crystal & symmetry & functional & hyperbolic bandwidth [eV] & average imaginary part of the interband relative permittivity (800–2500 nm) \\
\hline
monoclinic Sc$_{6}$Si$_{2}$SbSe$_{3}$ & C2/m & r2SCAN & 0.00 & 9.6 \\
LaRhAl4 & Cmcm & r2SCAN & 0.00 & 41 \\
monoclinic ZnPt$_{2}$ & P2/m & r2SCAN & 0.00 & 37 \\
Y2GaAlGe & Pmmn & r2SCAN & 0.00 & 30 \\
Ca2TaNbN4 & P2/m & r2SCAN & 0.34 & 2.8 \\
orthorhombic ZnNi$_{3}$La$_{2}$ & Fmmm & r2SCAN & 0.00 & 36 \\
trigonal Ni$_{2}$LaSrP$_{2}$ & P$\bar{3}$m1 & r2SCAN & 0.28 & 17 \\
orthorhombic RhNi$_{2}$Y$_{6}$ & Immm & r2SCAN & 0.00 & 34 \\